When MoTiLi₂O₆ (R3̄, rhombohedral) is calculated with LDA (remark: doubtful), the hole mass (harmonic mean over directions) is 1.694 m_e.
When VCaAsO₆ (Cm, monoclinic) (-1% (001) biaxial strain) is calculated with LDA (remark: doubtful), the hole mass (harmonic mean over directions) is 5.756 m_e.
We ran PBEsol on Ga₂MnO₄ (Fd3̄m, cubic) (remark: not the ground state; doubtful) and found that its hole mass (harmonic mean over directions) is 0.794 m_e.
We ran PBE on Sn₅HfN₈ (I4̄, tetragonal) and found that its hole mass (harmonic mean over directions) is 0.428 m_e.
We ran PBEsol on Ta2O5 (Cm) (+3% shear strain between [100] and [010]) and found that its hole mass (harmonic mean over directions) is 2.277 m_e, its energy relative to the unstrained cell is 2.607 meV/atom and its shear stress is 2.118 GPa.
We ran mBJ on Mg3CdZn4S8 (Pm) and found that its hole mass (harmonic mean over directions) is 0.848 m_e.
We ran RPBE on a freestanding sheet of CdF₂ (uniaxial strain of +1.6% parallel to the shortest primitive vector) (remark: doubtful) and found that its hole mass (harmonic mean over directions) is 3.972 m_e.
When Na₂SO₄-V (+4.5% (001) biaxial strain) is calculated with RPBE (remark: doubtful), the hole mass (harmonic mean over directions) is 7.369 m_e.
When PbSi₃C₄ (Pmm2, orthorhombic) is calculated with GFN1-xTB (tight binding), the hole mass (harmonic mean over directions) is 1.342 m_e, the shear modulus (Hill average) is 112.9 GPa, the Young's modulus (Hill average) is 279.7 GPa, the Poisson's ratio (Hill average) is 0.239 and the longitudinal speed of sound in a polycrystal is 7.621 km/s.
When Ga3AlP4 (R3m) (at 3 GPa) is calculated with r²SCAN+rVV10, the hole mass (harmonic mean over directions) is 0.289 m_e.
When Sr2TiSnO6 (P4/mmm) is calculated with PBEsol (remark: doubtful), the hole mass (harmonic mean over directions) is 1.082 m_e.
When GeZr₂O₆ (C222, orthorhombic) (fixed GeTi₂O₆ cell) is calculated with LDA (remark: doubtful), the hole mass (harmonic mean over directions) is 3.582 m_e.